tetragonal In$_{23}$PtSc$_8$ [P4/mmm] by r²SCAN → V/N 22.1 Å^3/atom
spinel CdAl2O4 [Fd-3m] by r²SCAN → V/N 10.5 Å^3/atom